Calculated properties

Calculations on Ba3Pb5 (Cmcm) with r2SCAN+SOC yield a density of states within about 0.4 eV of the Fermi level of 0.483 states/eV per atom.